DFT results

Ti<sub>2</sub>Rh<sub>3</sub>(001) (I4/mmm), film thickness 22.4 Å by HSE12 => vacuum work function 4.1 eV